DFT results

When an isolated Co atom adsorbed at the B-type ledge of Ag(111) (triangular microfacet geometry) is calculated with transition-state theory on r2SCAN+rVV10 (remark: this method missed its lab check on barriers; only a scale, as the barrier is under 3 kT), the terrace hopping rate per path at 25 °C is 2.3e+11 s⁻¹, the terrace hopping rate per path at 100 °C is 3.6e+11 s⁻¹, the terrace hopping rate per path at 250 °C is 6e+11 s⁻¹ and the terrace hopping rate per path at 400 °C is 8e+11 s⁻¹.
When a stepped Au(100) surface with a single Pt adatom at a close-packed step is calculated with transition-state theory on r2SCAN+rVV10 (remark: this method missed its lab check on barriers; the search for paths was incomplete; the adatom is metastable, as it's lower once it enters or rearranges the surface; a saddle lies slightly off the traced path), the terrace hopping rate per path at 25 °C is 7.3e-09 s⁻¹, the terrace hopping rate per path at 100 °C is 9.7e-05 s⁻¹, the terrace hopping rate per path at 250 °C is 4.9 s⁻¹ and the terrace hopping rate per path at 400 °C is 2000 s⁻¹.